First-principles data

According to DFT (r2SCAN), VSbO5 (P4/nmm) has an electron effective mass m* of 1.91 m₀.

According to hybrid DFT (HSE06), TiSiC2 (Pmn21) has an electron effective mass m* of 0.54 m₀.